Simulation summary

1. aniline adsorbed on α-cristobalite SiO2(101) with 4.9 F per nm², coverage 0.61 per nm², intact: r2SCAN+rVV10 net Bader charge on the adsorbate 0.04 e, vacuum level shift on adsorption -0.16 eV
2. am-InGaZnO4, O atom (of a hydroxyl; neighbours Zn at 1.95 Å (which has 4 O), Zn at 2.17 Å (4 O), In at 2.27 Å (6 O); H at 0.972 Å; 0.97 Å from the defect) at interstitial H (charge -1; as a hydroxyl; nearest metals Zn at 2.3 Å, In at 2.4 Å, Zn at 2.4 Å, Zn at 2.5 Å and Zn at 2.8 Å): r2SCAN ΔSCF (remark: a learned potential made the glass; it may ionize in a larger cell; metals trap two of the electrons, and in HSE06 such forms are almost never as stable as charge +1; includes a lasting rearrangement of the glass; without the cell's charged background, about 0.2 eV higher per unit of positive charge) core-level O 1s binding-energy shift (relative to its element's mean in the defect-free film) 1.67 eV
3. baddeleyite-type hafnium dioxide, Si–N defect pair (Si_Hf–N_i), ground-state configuration in each charge state: hybrid DFT (HSE06) (remark: not checked against measurements) lowest principal value of the elastic dipole (positive if it expands the crystal) (charge -1, Fermi level at the valence band top) 0.9 eV, middle principal value of the elastic dipole (positive if it expands the crystal) (charge -1, Fermi level at the valence band top) 10.1 eV, highest principal value of the elastic dipole (positive if it expands the crystal) (charge -1, Fermi level at the valence band top) 21.1 eV
4. N doping on the O site in an amorphous SiO2 capacitor stack with Pt(111) electrodes on both sides, at interface 1, 1.3 Å away from the last atomic plane of the electrode, bonded to 2×Pt and 1×Si, 9.9×10¹³ cm⁻²: DFT-PBEsol (remark: one site in one model; not checked against measurements) formation energy at the electrode's Fermi level (against N2 molecules and O2 molecules) 1.63 eV
5. bare Mo(110), bis(cyclopentadienyl)dihydridomolybdenum adsorbed on a full inhibitor layer of aniline (bound by aniline → C6H6N* + ½ H2; 2.6 per nm²), 1.54 nm² cell: transition-state theory on optB88-vdW//r2SCAN+rVV10 (remark: not checked against measurements; with estimated vibrations) Arrhenius activation energy of molecular desorption (250 °C) 0.74 eV, log10 of the rate constant of molecular desorption in s⁻¹ (150 °C) 8.2, log10 of the rate constant of molecular desorption in s⁻¹ (250 °C) 9.9, log10 of the rate constant of molecular desorption in s⁻¹ (350 °C) 11.0
6. H2S adsorbed on bare monoclinic ZrO2(001), coverage 0.93 per nm², intact: RPBE-D3//r2SCAN+rVV10 (remark: not checked against measurements; the surface is metastable, as it has a lower form; at best metastable, as a reacted form is lower in r2SCAN+rVV10) adsorption energy (negative if bound) -0.73 eV
7. elemental silicon (Si), B–In defect pair (B_Si–In_Si), charge -1, spin 1/2, about C3v symmetry, nucleus: Si with 3 Si at 2.32 to 2.35 Å and 1 In at 2.56 Å, 4.19 Å from the atom with the most spin, mean of 3 alike: hybrid DFT (HSE06) (remark: the isotropic part lacks core polarization) isotropic ²⁹Si hyperfine coupling a -2.84 MHz, axial ²⁹Si hyperfine coupling b (A∥ = a + 2b) -3.04 MHz
8. the reaction CH3CHCH2* → CH3CHCH* + H* on Co/Si-terminated CoSi2(110): r2SCAN+rVV10//rev-vdW-DF2 (remark: the same calculation in rev-vdW-DF2 missed its lab check; the barrier may be too low, as DFT didn't follow the whole path) activation barrier from the adsorbed reactant 1.02 eV, energy of the transition state relative to the gas-phase reactant -0.51 eV
9. rutile titanium(IV) oxide, Ga-on-Ti substitution, charge 0, spin 1/2, about C1 symmetry, nucleus: Ti with 6 O at 1.81 to 2.14 Å, 2.14 Å from the atom with the most spin: r2SCAN on HSE06 geometries quadrupole coupling eQVzz/h of ⁴⁷Ti -20.2 MHz, net spin on the atom (in its Voronoi cell) -0.018 electrons
10. CH3OH on Ru(0001) with preadsorbed ethylbenzene (1.3 molecules/nm²), 1.59 nm² cell, PhEt: ethylbenzene: r2SCAN+rVV10//rev-vdW-DF2 (remark: the same calculation in rev-vdW-DF2 missed its lab check on clean surfaces) adsorption energy (negative if bound) -0.77 eV